1. otherwise clean silicon (001)-(2×1) surface, reaction C(CH3)3* → H* + CH2C(CH3)2(g) (β-hydride elimination; the group's β H atom goes to a surface Si atom that is two bonds from its site) at the two atoms of one dimer (Si-C(CH3)3 and Si-H), cell cross-section 2.36 nm² parallel to the surface: r2SCAN+rVV10 (remark: a state with two lone dangling bonds may have a lower, spin-polarized form) bond distance of the new H-Si bond in the product state 1.49 Å